Calculated properties

Task: estimate the DFT (r2SCAN) result for MgHfZn$_2$ in R3m.
Answer: ΔE$_f$ -0.1 eV per atom